CdGa$_{4}$As$_{4}$Se (space group R3m) by r2SCAN → averaged Cd self-IFC 98 N/m, averaged Ga self-IFC 150 N/m, averaged As self-IFC 172 N/m, averaged Se self-IFC 132 N/m